{"compound": "intermetallic AuPdCo6In4", "space_group": "P3m1, no. 156", "method": "MACE-MPA-0 (machine-learned potential)", "shear modulus (Hill average) [GPa]": 20.58, "Young's modulus (Hill average) [GPa]": 58.37, "elastic constant C11 [GPa]": 186.0, "elastic constant C12 [GPa]": 108.1, "elastic constant C13 [GPa]": 75.48, "elastic constant C33 [GPa]": 187.1}
{"compound": "SnGe3O6", "space_group": "R3, no. 146", "method": "rev-vdW-DF2", "shear modulus (Hill average) [GPa]": 23.21, "Young's modulus (Hill average) [GPa]": 58.76, "elastic constant C11 [GPa]": 178.2, "elastic constant C12 [GPa]": 63.00, "elastic constant C13 [GPa]": 12.41}
{"compound": "ScNi2TaO6", "space_group": "R3", "method": "CHGNet 0.3.0 (machine-learned potential)", "shear modulus (Hill average) [GPa]": 52.72, "Young's modulus (Hill average) [GPa]": 139.9, "elastic constant C11 [GPa]": 211.0, "elastic constant C12 [GPa]": 104.9, "elastic constant C13 [GPa]": 99.82, "elastic constant C33 [GPa]": 184.1}
{"compound": "intermetallic Ru7Ni", "space_group": "Fm-3m, no. 225", "method": "r2SCAN meta-GGA", "shear modulus (Hill average) [GPa]": 184.0, "Young's modulus (Hill average) [GPa]": 463.0, "elastic constant C11 [GPa]": 502.4, "elastic constant C12 [GPa]": 227.3, "elastic constant C44 [GPa]": 223.6, "Poisson's ratio (Hill average)": 0.258}
{"compound": "COTe", "space_group": "R3m, no. 160", "method": "PBEsol+D3(BJ)", "shear modulus (Hill average) [GPa]": 5.92, "Young's modulus (Hill average) [GPa]": 14.56, "elastic constant C11 [GPa]": 13.22, "elastic constant C12 [GPa]": 4.40, "elastic constant C13 [GPa]": 2.01}
{"compound": "intermetallic MnFe4Pt2Ni", "space_group": "P2/m, no. 10", "system": "P2/m configuration", "method": "MACE-MPA-0 (machine-learned potential)", "shear modulus (Hill average) [GPa]": 74.56, "Young's modulus (Hill average) [GPa]": 194.8, "highest zone-centre vibration of the computed cell [cm⁻¹]": 250.8, "energy relative to the Pmmm order [meV/atom]": 11.11, "Poisson's ratio (Hill average)": 0.306, "longitudinal speed of sound in a polycrystal [km/s]": 4.798}
{"compound": "LaInCu2Te4", "space_group": "P2/m", "method": "PET-OMat-S (machine-learned potential)", "shear modulus (Hill average) [GPa]": 14.76, "Young's modulus (Hill average) [GPa]": 39.21, "Poisson's ratio (Hill average)": 0.328, "longitudinal speed of sound in a polycrystal [km/s]": 3.056, "transverse speed of sound in a polycrystal [km/s]": 1.546, "elastic Debye temperature [K]": 166.2}
{"compound": "sodium titanium tungsten nitride (Na2TiWN4)", "space_group": "I-4, no. 82", "method": "GGA-PBEsol", "shear modulus (Hill average) [GPa]": 35.73, "Young's modulus (Hill average) [GPa]": 91.77, "elastic constant C11 [GPa]": 125.1, "elastic constant C12 [GPa]": 35.33, "elastic constant C13 [GPa]": 56.42}